Calculated properties

1. V5SiC2 in I4/mcm, #140: r2SCAN E_f -0.61 eV atom⁻¹
2. In2Cu2SeS3 in C2, #5, (001) surface, outermost layer S, subsurface In, from the bulk band edges: HSE06 ionization potential 5.88 eV
3. Fe2(OH)3Cl in C2/m, (110) surface, ending in half a plane of Fe over H: r²SCAN+U energy of occupied surface states above the valence band maximum 0.49 eV, depth of empty surface states below the conduction band minimum 0.94 eV, direction-averaged surface stress (tensile positive) 0.0 N/m
4. IrCuCa3O6 in C2/c, #15, (110) surface, outermost layer O, subsurface Ca, from the bulk band edges: HSE06 ionization potential 4.48 eV
5. dehydroxylated pyrophyllite (Al2Si4O11) in P-1, #2, O-site vacancy, Wyck. 1a, frac. coords. 0 0 0, most defect-favoring growth limit: r²SCAN+rVV10 with HSE06 band edges defect formation energy ΔH_D,q (q = +2, E_F = E_V) -2.64 eV, defect formation energy ΔH_D,q (q = +1, E_F = E_V) -0.84 eV, defect formation energy ΔH_D,q (q = 0, E_F = E_V) 1.38 eV, defect formation energy ΔH_D,q (q = -1, E_F = E_V) 7.47 eV
6. Al7InN8 in Cm, #8, N-on-In antisite defect: HSE06 (2+/+) thermodynamic transition level above the valence band edge 1.28 eV, (2+/+) thermodynamic transition level below the conduction band edge 3.27 eV, (+/0) thermodynamic transition level above the valence band edge 2.32 eV, (+/0) thermodynamic transition level below the conduction band edge 2.22 eV
7. K2MgH4 in I4/mmm, Al on Mg's site: r²SCAN with HSE06 band edges no. of unpaired electrons for defect charge +1 0.00, no. of unpaired electrons for defect charge 0 1
8. GaAuTi6 in Pm-3, #200, (111) surface, outermost layer half a layer of Au, subsurface 3 Ti: r2SCAN surface energy γ 2.09 J/m^2
9. Tl5Se2I in I4/mcm, (101) surface, ending in half a plane of Tl over Se, from the bulk band edges: r²SCAN+rVV10 ionization potential 4.12 eV
10. GaAlSb2 in P-4m2, Sb vacancy: HSE06 (+/0) thermodynamic transition level above the valence band edge 0.64 eV, (+/0) thermodynamic transition level below the conduction band edge 0.45 eV, (0/−) thermodynamic transition level above the valence band edge 0.80 eV, (0/−) thermodynamic transition level below the conduction band edge 0.30 eV, (−/2−) thermodynamic transition level above the valence band edge 0.84 eV, (−/2−) thermodynamic transition level below the conduction band edge 0.26 eV
11. beta-potassium carbonate, H interstitial, at the chemical potential limit most favorable to the defect: r²SCAN with HSE06 band edges defect formation energy ΔH_D,q (q = +1, E_F = E_V) -1.33 eV, defect formation energy ΔH_D,q (q = -1, E_F = E_V) 5.53 eV
12. diamond cubic silicon, Ga substitutional next to an Au substitutional: r2SCAN (remark: at or just beyond a band edge in HSE06) (2+/+) thermodynamic transition level above the valence band edge -0.18 eV